Computed values

Task: estimate the B2GP-PLYP-D3(BJ)//ωB97X-D3(BJ) result for gaseous IrCp(CO)(PH3) (name: carbonyl(cyclopentadienyl)(phosphine)iridium) (remark: not checked against measurements).
Answer: vertical ionization potential 7.02 eV and AIE 6.81 eV

Q: What does transition-state theory on RPBE//r²SCAN+rVV10 give for the reaction SbH3(g) → SbH2* + H* (dissociative adsorption; SbH2 goes to the Ge atom and H to the Si atom) at the two atoms of one dimer (bare Si and bare Ge) on otherwise H-passivated Si(001)-2×1 surface (A = 2.36 nm² per surface cell) (remark: r2SCAN+rVV10 missed its lab check on barriers)?
A: The log10 of the reaction rate per free site in s⁻¹ from the gas at 1 Torr and 400 °C is 1.4, the log10 of the reaction rate per free site in s⁻¹ from the gas at 1 Torr and 600 °C is 1.5, the log10 of the reaction rate per free site in s⁻¹ from the gas at 1 Torr and 800 °C is 1.7, the log10 of the reaction rate per free site in s⁻¹ from the gas at 1 Torr and 1000 °C is 1.8, the common logarithm of the rate constant in s⁻¹ for the adsorbed reactant to cross the barrier at 400 °C is 10.1 and the common logarithm of the rate constant in s⁻¹ for the adsorbed reactant to cross the barrier at 600 °C is 10.6.

Q: What does ωB97M-V//ωB97X-D3(BJ) give for gaseous Pt(CO)2(NCMe) (name: (acetonitrile)dicarbonylplatinum) (remark: not checked against measurements)?
A: The vertical ionization potential is 8.04 eV, the AIE is 7.10 eV, the adiabatic electron affinity for forming the anion as weakly bound fragments is 0.94 eV and the VDE of the anionic complex of weakly interacting fragments is 1.39 eV.

Task: estimate the LAK on r²SCAN geometries result for an O atom (neighbours Ga at 1.89 Å (which has 4 O), Ga at 1.92 Å (4 O), In at 2.37 Å (6 O), In at 2.38 Å (4 O); 2.63 Å from the defect) at an O vacancy (charge +1; the missing O was bonded to 2 In and 1 Ga; nearest metals In at 2.0 Å, In at 2.1 Å, Ga at 2.3 Å, Ga at 3.5 Å and In at 3.8 Å) in amorphous InGaZnO4 (cooled at 270 K/ps) (remark: a learned potential made the glass; this form is never the stable one in HSE06).
Answer: site-projected s spin magnetisation (PAW sphere) 0.007 electrons and α minus β p-electron population in the atom's PAW sphere 0.053 electrons